Simulation summary

Calculations on the reaction Si3H8 → SiH(SiH3)2* + H* on Cl-covered Si0.5Ge0.5(100)-(2×1) in which both atoms of every dimer carry one Cl each (A = 1.22 nm², P = 10 Pa) with transition-state theory on rev-vdW-DF2//r²SCAN+rVV10 (remark: this method missed its lab check on sticking probabilities; one random arrangement of the alloy; with estimated vibrations) yield a log10 of the rate constant from the adsorbed state in s⁻¹ at 250 °C of -3.7. Calculations on the reaction Ru(tmm)(CO)3 → Ru(tmm)(CO)2* + CO* (Ru(tmm)(CO)3 = tricarbonyl(trimethylenemethane)ruthenium) at a full inhibitor layer of trichloro(propyl)silane (bound by Si(nPr)Cl3 → SiC3H7Cl2* + Cl*; 2.0 per nm²) on clean (111) surface of copper (A = 1.48 nm², P = 10 Pa) with transition-state theory on optB88-vdW//r²SCAN+rVV10 (remark: not checked against measurements; a spectator ligand has slipped on or left its metal; the inhibitors move aside, over an unknown barrier; with estimated vibrations) yield a log10 of the rate constant from the adsorbed state in s⁻¹ at 250 °C of -7.8, a log10 of the back-reaction rate constant in s⁻¹ at 250 °C of 12.1 and a log10 of forward reaction events per site per second at 250 °C, disregarding the reverse reaction of -15.7. With transition-state theory on optB88-vdW//r²SCAN+rVV10, we obtain for the reaction O-H* + MoCl5 → O-MoCl4* + HCl at a full inhibitor layer of 1,2-ethanedithiol (bound by ethanedithiol + OH* → C2H5S2* + H2O; 2.7 per nm²) on non-crystalline Al2O3 with 7.2 surface OH groups per square nanometer (A = 1.11 nm², P = 10 Pa) (remark: not checked against measurements; an unconfirmed saddle; one patch of a glass that a learned potential made; the slab has a lower form; with estimated vibrations) a log10 of the rate constant from the adsorbed state in s⁻¹ at 400 °C of -1.0. With transition-state theory on rev-vdW-DF2//r²SCAN+rVV10, we obtain for the reaction HfCl4 → HfCl3* + Cl* at a full inhibitor layer of 3-hexyne (bound by hexyne + H* → C6H11*; 2.8 per nm²), less one molecule per cell, on wurtzite CoO(0001) with 5.7 bridging OH per nm² (a model of cobalt's native oxide) (1.40 nm² cell, gas at 10 Pa) (remark: not checked against measurements; this method nearly closes the oxide's gap; with estimated vibrations) a log10 of the rate constant from the adsorbed state in s⁻¹ at 250 °C of 11.6.